Q: What does r2SCAN shifted to the HSE06 gap give for BaRe<sub>2</sub>O<sub>8</sub>·H<sub>2</sub>O in P-1, no. 2?
A: The refractive index at long wavelengths is 1.86, the electronic permittivity is 3.44, the refractive index at 589 nm is 1.89, the birefringence at long wavelengths is 0.009, the birefringence at 589 nm is 0.010 and the Abbe number is 32.

Q: What does r2SCAN shifted to the HSE06 gap give for monoclinic Cs₂PbPuO₆ in C2/m, No. 12?
A: The refractive index at long wavelengths is 2.46, the electronic permittivity is 6.04, the refractive index at 589 nm is 2.88, the birefringence at long wavelengths is 0.129, the birefringence at 589 nm is 0.359 and the onset of direct absorption at 1 per μm is 1.69 eV.

Task: estimate the r2SCAN+rVV10 shifted to the HSE06 gap result for Ra<sub>2</sub>SbI in R-3m, no. 166.
Answer: refractive index at long wavelengths 2.45, electronic permittivity 5.99, refractive index at 589 nm 2.87, birefringence at long wavelengths 0.039, birefringence at 589 nm 0.148 and onset of direct absorption at 1 per μm 1.69 eV

Task: estimate the r2SCAN+rVV10 shifted to the HSE06 gap result for ordered Cs<sub>0.5</sub>Rb<sub>0.5</sub>FeSe<sub>2</sub> in C2, no. 5.
Answer: refractive index at long wavelengths 2.32, electronic permittivity 5.40, refractive index at 589 nm 2.65, birefringence at long wavelengths 0.264, birefringence at 589 nm 0.424 and onset of direct absorption at 1 per μm 2.37 eV

Q: What does r2SCAN+rVV10 shifted to the HSE06 gap give for the potassium calcium tin sulfide K<sub>2</sub>CaSnS<sub>4</sub> in I-42m, no. 121?
A: The refractive index at long wavelengths is 2.12, the electronic permittivity is 4.50, the refractive index at 589 nm is 2.21, the birefringence at long wavelengths is 0.080, the birefringence at 589 nm is 0.090 and the Abbe number is 16.

Q: What does r2SCAN+rVV10 shifted to the HSE06 gap give for the calcium magnesium selenide Ca<sub>4</sub>MgSe<sub>5</sub> in R-3m, no. 166?
A: The refractive index at long wavelengths is 2.28, the electronic permittivity is 5.19, the refractive index at 589 nm is 2.39, the birefringence at long wavelengths is 0.002, the birefringence at 589 nm is 0.002 and the Abbe number is 16.

Q: What does r2SCAN shifted to the HSE06 gap give for Rb4CuF7 in C2/m?
A: The refractive index at long wavelengths is 1.55, the electronic permittivity is 2.39, the refractive index at 589 nm is 1.66, the birefringence at long wavelengths is 0.107, the birefringence at 589 nm is 0.219 and the onset of direct absorption at 1 per μm is 2.29 eV.

Q: What does r2SCAN+rVV10 shifted to the HSE06 gap give for CsDySnI6 in P312?
A: The refractive index at long wavelengths is 2.06, the electronic permittivity is 4.26, the refractive index at 589 nm is 2.19, the birefringence at long wavelengths is 0.061, the birefringence at 589 nm is 0.098 and the Abbe number is 10.

Task: estimate the r2SCAN+rVV10 shifted to the HSE06 gap result for PuCs<sub>2</sub>I<sub>4</sub>Br<sub>2</sub> in C2/m, no. 12.
Answer: refractive index at long wavelengths 2.06, electronic permittivity 4.26, refractive index at 589 nm 2.23, birefringence at long wavelengths 0.106, birefringence at 589 nm 0.658 and onset of direct absorption at 1 per μm 1.71 eV

Task: estimate the r2SCAN shifted to the HSE06 gap result for Rb2AgEuF6 in P-1.
Answer: refractive index at long wavelengths 1.61, electronic permittivity 2.59, refractive index at 589 nm 1.73, birefringence at long wavelengths 0.091, birefringence at 589 nm 0.170 and onset of direct absorption at 1 per μm 2.73 eV

Q: What does r2SCAN+rVV10 shifted to the HSE06 gap give for the cesium lead neptunium sulfide Cs<sub>2</sub>PbNp<sub>3</sub>S<sub>8</sub> in R3m, no. 160?
A: The refractive index at long wavelengths is 2.21, the electronic permittivity is 4.90, the refractive index at 589 nm is 2.39, the birefringence at long wavelengths is 0.207, the birefringence at 589 nm is 0.303 and the onset of direct absorption at 1 per μm is 2.44 eV.

Q: What does r2SCAN shifted to the HSE06 gap give for CsUO<sub>5</sub>SeCl in P2<sub>1</sub>/c, no. 14?
A: The refractive index at long wavelengths is 1.74, the electronic permittivity is 3.01, the refractive index at 589 nm is 1.77, the birefringence at long wavelengths is 0.069, the birefringence at 589 nm is 0.076 and the Abbe number is 31.

Task: estimate the r2SCAN shifted to the HSE06 gap result for the barium strontium molybdenum oxide Ba<sub>2</sub>SrMoO<sub>6</sub> in Fm-3m, no. 225.
Answer: refractive index at long wavelengths 2.11, electronic permittivity 4.43, refractive index at 589 nm 2.18, Abbe number 19, onset of direct absorption at 1 per μm 3.85 eV and calculated onset above band gap 0.39 eV

Q: What does r2SCAN shifted to the HSE06 gap give for Sr2B2O5 in P21/c?
A: The refractive index at long wavelengths is 1.64, the electronic permittivity is 2.68, the refractive index at 589 nm is 1.65, the birefringence at long wavelengths is 0.070, the birefringence at 589 nm is 0.073 and the Abbe number is 65.

Task: estimate the r2SCAN+rVV10 shifted to the HSE06 gap result for zinc phosphorus trisulfide in C2/m, no. 12.
Answer: refractive index at long wavelengths 2.49, electronic permittivity 6.22, refractive index at 589 nm 2.61, birefringence at long wavelengths 0.333, birefringence at 589 nm 0.393 and Abbe number 17

Q: What does r2SCAN+U shifted to the HSE06 gap give for VKCs<sub>2</sub>OF<sub>5</sub> in I4mm, no. 107?
A: The refractive index at long wavelengths is 1.57, the electronic permittivity is 2.47, the refractive index at 589 nm is 1.58, the birefringence at long wavelengths is 0.125, the birefringence at 589 nm is 0.136 and the Abbe number is 60.

Q: What does r2SCAN shifted to the HSE06 gap give for the thorium neptunium nitride Th<sub>2</sub>Np<sub>2</sub>N<sub>7</sub> in Fd-3m, no. 227?
A: The refractive index at long wavelengths is 3.09, the electronic permittivity is 9.53, the refractive index at 589 nm is 3.46, the onset of direct absorption at 1 per μm is 1.95 eV, the calculated onset above band gap is 0.47 eV and the onset of direct absorption at 10 per μm is 2.49 eV.

Task: estimate the r2SCAN+rVV10 shifted to the HSE06 gap result for C<sub>6</sub>H<sub>4</sub>B<sub>2</sub>O<sub>4</sub> in Pbca, no. 61.
Answer: refractive index at long wavelengths 1.76, electronic permittivity 3.09, refractive index at 589 nm 1.80, birefringence at long wavelengths 0.124, birefringence at 589 nm 0.142 and Abbe number 23

Task: estimate the r2SCAN shifted to the HSE06 gap with spin–orbit coupling result for intermetallic Ba<sub>3</sub>Bi<sub>2</sub> in R-3c, no. 167.
Answer: refractive index at long wavelengths 2.93, electronic permittivity 8.59, refractive index at 589 nm 3.03, birefringence at long wavelengths 0.145, birefringence at 589 nm 0.411 and onset of direct absorption at 1 per μm 0.93 eV

Q: What does r2SCAN+rVV10 shifted to the HSE06 gap give for YBr<sub>2</sub>F in Immm, no. 71?
A: The refractive index at long wavelengths is 1.77, the electronic permittivity is 3.14, the refractive index at 589 nm is 1.81, the birefringence at long wavelengths is 0.213, the birefringence at 589 nm is 0.237 and the Abbe number is 32.

Task: estimate the r2SCAN+U+rVV10 shifted to the HSE06 gap result for the cesium nickel bromide Cs<sub>2</sub>NiBr<sub>5</sub> in I4mm, no. 107.
Answer: refractive index at long wavelengths 2.47, electronic permittivity 6.13, refractive index at 589 nm 1.37, birefringence at long wavelengths 0.604, birefringence at 589 nm 0.374 and onset of direct absorption at 1 per μm 0.98 eV

Task: estimate the r2SCAN+rVV10 shifted to the HSE06 gap result for C<sub>16</sub>H<sub>17</sub>N in P2<sub>1</sub>, no. 4.
Answer: refractive index at long wavelengths 1.73, electronic permittivity 2.98, refractive index at 589 nm 1.76, birefringence at long wavelengths 0.098, birefringence at 589 nm 0.110 and Abbe number 27

Task: estimate the r2SCAN+rVV10 shifted to the HSE06 gap result for the barium gallium selenide BaGa<sub>2</sub>Se<sub>4</sub> in Cccm, no. 66.
Answer: refractive index at long wavelengths 2.36, electronic permittivity 5.58, refractive index at 589 nm 2.49, birefringence at long wavelengths 0.158, birefringence at 589 nm 0.185 and Abbe number 14

Task: estimate the r2SCAN shifted to the HSE06 gap result for SmPr<sub>2</sub>LaO<sub>4</sub>Se<sub>3</sub> in Amm2, no. 38.
Answer: refractive index at long wavelengths 2.59, electronic permittivity 6.71, refractive index at 589 nm 3.02, birefringence at long wavelengths 0.919, birefringence at 589 nm 1.729 and onset of direct absorption at 1 per μm 2.47 eV